Simulation summary

Cd2SnSiP4 in I-4, (100) surface, 5.8 Å film
functional: DFT (LDA)
remark: doubtful: it includes the strain energy of another functional's geometry
surface energy σ: 0.8 J m-2

Fe₄NbTi (101̄0) in P3̄m1, slab thickness = 12.1 Å
functional: DFT (PBEsol)
remark: doubtful
surface energy σ: 3.1 J m-2

LaMn2GeSi in I4mm, (100) surface, 8.0 Å film
functional: hybrid DFT (HSE06)
remark: doubtful: it includes the strain energy of another functional's geometry
surface energy σ: 1.6 J m-2

PtLu₂ (010) in Pnma, slab thickness = 4.6 Å
functional: r²SCAN+SOC
remark: doubtful: it includes the strain energy of another functional's geometry
surface energy σ: 0.9 J m-2

LaYS2 in R-3m, (11-20) surface, 5.9 Å film
functional: MS-PBEl
remark: doubtful: it includes the strain energy of another functional's geometry
surface energy σ: 0.9 J m-2

Sc₂YN₃ (100) in P2₁/m, slab thickness = 5.6 Å
functional: DFT (r2SCAN)
surface energy σ: 3.0 J m-2

L10 PtV (110), slab thickness = 17.0 Å
functional: WC
remark: doubtful: it includes the strain energy of another functional's geometry
surface energy σ: 3.0 J m-2

Ga₃In₂As₂Sb₃ (100) in Imm2, slab thickness = 6.5 Å
functional: r²SCAN+D4+SOC
remark: doubtful: it includes the strain energy of another functional's geometry
surface energy σ: 0.7 J m-2